Computed values

* amorphous InGaZnO4 cooled from the melt at 270 K/ps, O atom (bonded to 1 In, 1 Ga and 1 Zn; 3.30 Å from the defect) at an O vacancy holding two H (charge +2; as one H on metal and a hydroxyl; the missing O was bonded to 1 In, 1 Ga and 2 Zn; nearest metals Ga at 1.8 Å, In at 2.1 Å, Zn at 2.4 Å, Zn at 2.5 Å and In at 3.5 Å): r²SCAN (remark: such values missed their lab check; a learned potential made the glass) quadrupole coupling C_Q of ¹⁷O 5.73 MHz, field-gradient asymmetry η 0.05